| formula | system | functional | remark | result |
|---|---|---|---|---|
| amorphous SiO2 with 4.1 OH per nm² | band of the bend of OH bonded to Si (mixed with the Si-O stretch of OH bonded to Si; the 2nd highest in wavenumber of 3 such; 2 modes per cell), 1.5 nm² cell | GGA-PBEsol | not checked against measurements; one small patch, and a learned potential made the glass; rough, from few k-points | infrared intensity (per cell, summed over both in-plane directions) 380 km/mol |
| H-terminated Si(100)-(2×1) (one H per dimer atom) | band of the N-C stretch of CH2 bonded to C and N (mixed with the C-C stretch of CH3 bonded to C; the lower in wavenumber of 2 such; one mode per cell) at the reacting site after the step Si-H* + Hf(NEt2)4 → Si-Hf(NEt2)3* + HNEt2, A_cell = 1.2 nm² | GGA-PBEsol | not checked against measurements; the product may have lower forms | infrared intensity (per cell, field normal to the surface) 0.3 km/mol |
| hydroxylated monoclinic HfO2(001) (bridging OH density 7.6 nm⁻²) | band of the O-H stretch of OH bonded to two Hf (2 modes per cell) at the reacting site after the step O-H* + O-HfCl3* → (O)2HfCl2* + HCl (earlier: HfCl4 binds at O-H and loses Cl as HCl; one surface proton had also moved), A_cell = 1.1 nm² | r2SCAN+rVV10 | not checked against measurements; the product may have lower forms | infrared intensity (per cell, field normal to the surface) 17 km/mol |
| β-Si3N4(10-10) with NH2 and NH coverages of 4.5 and 4.5 nm⁻² | band of the antisymmetric deformation of CH3 bonded to Si (6 modes per cell) at the reacting site after the step N-H* + SiMe3(NMe2) → N-SiMe3* + HNMe2, A_cell = 1.3 nm² | r2SCAN+rVV10 | not checked against measurements; the product may have lower forms | infrared intensity (per cell, field normal to the surface) 5.8 km/mol |
| a-InGaZnO4 surface at a coverage of 6.9 OH/nm² | band of the rock of CH3 bonded to Al (2 modes per cell) at the reacting site before the step O-AlMe(OiPr)* + H2O → O-Al(OH)(OiPr)* + CH4 (earlier: AlMe2(OiPr) monomer binds at O-H and loses Me as CH4), A_cell = 1.2 nm² | rev-vdW-DF2 | not checked against measurements; one small patch, and a learned potential made the glass | infrared intensity (per cell, field normal to the surface) 9.6 km/mol |
| zinc-blende ZnS(110), with one H2S for each top Zn, a third of them split into SH and H | band of the less bonded S-H stretch of hydrogen-bonded SH2 bonded to Zn (one mode per cell), 1.2 nm² cell | GGA-PBEsol | not checked against measurements | infrared intensity (per cell, field normal to the surface) 2.8 km/mol |
| Mo(110) with no preadsorbed species | band of the up-and-down vibration of H bonded to three Mo (mixed with the in-plane vibration of H bonded to three Mo; one mode per cell) at the reacting site before the step OMe* + H* → MeOH (earlier: MeOH dissociates at a bond to H), A_cell = 1.1 nm² | r2SCAN+rVV10 | not checked against measurements | infrared intensity (per cell, field normal to the surface) 0.6 km/mol |